DFT results

We ran r2SCAN+rVV10 on the reaction Ru(EtCp)2 → C14H17Ru* + H* (by C-H scission; Ru(EtCp)2 = bis(ethylcyclopentadienyl)ruthenium) at a full inhibitor layer of (dimethylamino)trimethylsilane (bound by SiMe3(NMe2) → SiC5H14N* + ½ H2; 1.9 per nm²), less one molecule per cell, on bare Cu(110) surface (1.08 nm² periodic slab model) and found that its Bader net atomic charge of the reacting Cu at the saddle point is 0.21 e, its Bader net atomic charge of the reacting C at the saddle point is -0.30 e and its Bader net atomic charge of the reacting H at the saddle point is -0.05 e.